First-principles data

formula  case  method  remark  harmonic vibrational frequency [cm^-1]
SiO2(101) (α-cristobalite, 4.9 single silanols/nm²)  band of the O-C stretch of CH3 bonded to O (one mode per cell) at the reacting site after the step O-HfCl3* + MeOH → O-HfCl2(OMe)* + HCl (earlier: HfCl4 binds at O-H and loses Cl as HCl), 1.6 nm² cell  rev-vdW-DF2  such values missed their lab check in r2SCAN+rVV10; the product may have lower forms  1085